Within r2SCAN+rVV10 with HSE06 band edges, palmierite-type Sr<sub>3</sub>V<sub>2</sub>O<sub>8</sub> (0001) with an inverse perovskite Ti<sub>3</sub>AlN (111) overlayer (remark: this method failed a lab check: a barrier's change between two metals on one substrate) is found to have an electron barrier of 0.52 eV and a hole barrier of 4.71 eV.
Within r2SCAN with HSE06 band edges, a ZrVSi/InAlP<sub>2</sub> (001) stack (remark: this method failed its lab check) is found to have an electron barrier of 0.93 eV and a hole barrier of 1.30 eV.
Within r2SCAN+rVV10 with HSE06 band edges, the cubic InP (110)/cubic PbSe (110) heterointerface is found to have a valence offset (film less substrate) of -0.37 eV.
monoclinic HfTe<sub>3</sub> (001) on top of rhombohedral RbErO<sub>2</sub> (0001) was studied in r2SCAN+rVV10 (remark: this method failed a lab check: work of separation), where its work of separation equals 0.43 J/m².
Within r2SCAN with HSE06 band edges, CaGe on ZnO(0001) (remark: this method failed its lab check) is found to have an electron barrier of -0.77 eV and a hole barrier of 3.27 eV.
the interface between Al (001) and Mo<sub>2</sub>C (111) was studied in r2SCAN+rVV10 (remark: this method failed its lab check), where its work of separation equals 3.40 J/m², its work of adhesion (at most twice the metal's surface energy) equals 2.39 J/m² and its contact angle equals 0 degrees.
Within r2SCAN+rVV10, the interface between TiN (001) and WO<sub>3</sub> (−101) is found to have a spacing of 1.99 Å.
Within HSE, Sb in place of Si at the interface of Er3Si5(0001) on Si(111) (1.3×10¹⁴ per cm²) (remark: a lone dopant may differ; an idealized interface; the same calculation in r2SCAN failed its lab check) is found to have an energy relative to the main interface site (in place of Si, in the interior of Si) of 0.87 eV, an energy relative to the main interface site (in place of Si, in the third atomic layer of Si) of 0.78 eV, an energy relative to the main interface site (in place of Si, in the first atomic layer of Si) of 0.07 eV, an energy relative to the main interface site (in place of Si, in the second atomic layer of Er3Si5) of 0.00 eV and an energy relative to the main interface site (in place of Si, in the interior of Er3Si5) of -0.46 eV.